a-InGaZnO4, O atom (bonded to 2 In and 1 Zn; 2.81 Å from the defect) at an O vacancy holding one H (charge -1; as H on metal; the missing O was bonded to 1 In, 1 Ga and 2 Zn; nearest metals Ga at 1.7 Å, Zn at 2.0 Å, Zn at 2.4 Å, In at 3.1 Å and Ga at 3.2 Å) | r²SCAN (remark: not checked against measurements; a learned potential made the glass; it may ionize in a larger cell; metals trap two of the electrons, and in HSE06 such forms are almost never as stable as charge +1; without the cell's charged background, about 0.2 eV higher per unit of positive charge; with the core hole its sign may differ) | initial-state ΔBE(O 1s) vs. the O mean in the defect-free film: -0.90 eV | change in the atom's initial-state O 1s binding energy on introducing the defect: 0.16 eV